DFT results

At the RPA@PBEsol level, RuPd3 (Pm-3m) (remark: doubtful: it includes the strain energy of another functional's geometry) shows a heat of formation of 0.2 eV atom⁻¹. According to SCAN, Mn₂CoZnC (P4/mmm, no. 123) (remark: doubtful) has a heat of formation of -0.1 eV atom⁻¹. According to r2SCAN, Y₄SiGeS₂ (Cmmm, no. 65) has a heat of formation of -1.7 eV atom⁻¹. At the MACE-MPA-0 (machine-learned potential) level, Cu2SiSe2S (Cmc21) shows a heat of formation of -0.3 eV atom⁻¹. At the rev-vdW-DF2 level, Sn₂SSe₃ (Pmn2₁, no. 31) shows a heat of formation of -0.4 eV atom⁻¹. At the LDA level, CaPb2S3 (P-3m1) shows a heat of formation of -1.2 eV atom⁻¹. At the PET-OMat-S (machine-learned potential) level, In₂ScN₃ (P3m1, no. 156) shows a heat of formation of -0.5 eV atom⁻¹. According to rMS-RPBEl, BaAgPbGa₂ (Imm2, no. 44) (remark: doubtful: it includes the strain energy of another functional's geometry) has a heat of formation of -0.4 eV atom⁻¹. At the SevenNet-0 (machine-learned potential) level, Ni7LiCu4 (Pmm2) shows a heat of formation of 0.0 eV atom⁻¹. At the r2SCAN+rVV10 level, Hf₂BiAs (R3̄m, no. 166) shows a heat of formation of -0.6 eV atom⁻¹. According to SevenNet-l3i5 (machine-learned potential), Ga₂Al₃NP₄ (R3m, no. 160) has a heat of formation of -0.5 eV atom⁻¹. At the PBEsol level, AgLi2InF6 (R3) shows a heat of formation of -2.4 eV atom⁻¹. At the PBEsol level, SrPO₃ (I4/mmm, no. 139) shows a heat of formation of -2.2 eV atom⁻¹. According to optPBE-vdW, EuAu (Cmcm, no. 63) (remark: doubtful: it includes the strain energy of another functional's geometry) has a heat of formation of -0.9 eV atom⁻¹. According to MACE-MPA-0 (machine-learned potential), Mg₂ZrNi₄Ge (P4/mmm, no. 123) has a heat of formation of -0.3 eV atom⁻¹. At the PET-OMat-S (machine-learned potential) level, FeSnPb (Ima2, no. 46) shows a heat of formation of 0.2 eV atom⁻¹.